La₄Ac₂TlIn in P4/mmm / r2SCAN+rVV10 / calculated density 8.15 g/cc / energy above the convex hull of competing phases 43 meV atom⁻¹ / crystal binding energy relative to isolated atoms 4.01 eV per atom / D(EF) 1.17 per eV per atom
NiGa in P6/mmm / r2SCAN / calculated density 7.69 g/cc / crystal binding energy relative to isolated atoms 4.15 eV per atom / D(EF) 0.365 per eV per atom
LiYI₄ in P2/m / r2SCAN+rVV10 / calculated density 4.53 g/cc / energy above the convex hull of competing phases 10 meV atom⁻¹ / crystal binding energy relative to isolated atoms 3.49 eV per atom
MnCr₂Se₄ in C2/m / r2SCAN / calculated density 5.38 g/cc / energy above the convex hull of competing phases 37 meV atom⁻¹ / crystal binding energy relative to isolated atoms 3.77 eV per atom